Within MS2, In₄SiCS₂ [I4̄2m] (remark: doubtful: it includes the strain energy of another functional's geometry) is found to have an energy of mixing from In2CS and In2SiS in the P-4m2 structure of -2.581 meV/atom.